DFT results

We ran r2SCAN on Cr_{i} migration in Ti3SiC2 in P63/mmc (remark: not checked against measurements) and found that its E_m in the (001) plane is 0.64 eV, its upper bound on the barrier to 3D long-range migration, E_m is 6.16 eV and its formation energy of the highest transition state for Cr migration, referenced to bulk Cr is 2.66 eV. When a Zn atom (bonded to 4 O; 2.38 Å from the defect) at interstitial H (charge -1; as a hydroxyl; nearest metals Zn at 2.4 Å, Zn at 2.5 Å, In at 2.9 Å, Zn at 3.0 Å and In at 3.1 Å) in amorphous In-Zn oxide (In:Zn = 1:2) is calculated with LAK on r2SCAN geometries (remark: such values missed their lab check; a learned potential made the glass; it may ionize in a larger cell; metals trap two of the electrons, and in HSE06 such forms are almost never as stable as charge +1; includes a lasting rearrangement of the glass; the sign means little, as η is near 1), the C_Q (e²qQ/h) of ⁶⁷Zn is 19.1 MHz.